a free-standing (111) film of 4 cation layers cut from polar orthorhombic (Pca21) HfO2, polar axis c, bare by r2SCAN+rVV10 (remark: not checked against measurements) => average bond length d_avg of O coordinated to 2 metal atoms at the surface with positive polarization charge 2.05 Å, average q_Bader of O bound to 2 cations (P+ face) -1.31 e, average bond length d_avg of O coordinated to 3 metal atoms at the surface with positive polarization charge 2.14 Å, average q_Bader of O bound to 3 cations (P+ face) -1.34 e, average bond length d_avg of O coordinated to 4 metal atoms at the surface with positive polarization charge 2.17 Å, average q_Bader of O bound to 4 cations (P+ face) -1.34 e